Compound; System; Method; Remark; Result
the reaction O2* → 2 O* on Ru(10-15) precovered with 2.2 tmm per nm²; 1.35 nm² cell, tmm: trimethylenemethane; optB88-vdW//rev-vdW-DF2; "the same calculation in rev-vdW-DF2 missed its lab check on clean surfaces' barriers; the layer rearranges into a lower form than its reference; counts from the reactant's rearranged layer; the search may have missed a lower arrangement of the layer; no saddle was found on the path"; energy at the proposed path's maximum minus that of the non-interacting adsorbed products 3.54 eV
dissociation of adsorbed IrH(PF3)4 to adsorbed IrH(PF3)3 and PF3 on the Ir(111) surface with CO preadsorbed at a coverage of 5.6 nm⁻²; surface cell area 1.61 nm²; optB88-vdW//rev-vdW-DF2; "the same calculation in rev-vdW-DF2 missed its lab check on clean surfaces' barriers; no saddle was found on the path"; "energy at the proposed path's maximum minus that of the non-interacting adsorbed products 3.50 eV; energy of the highest point on the proposed path relative to the gas-phase reactant 0.06 eV"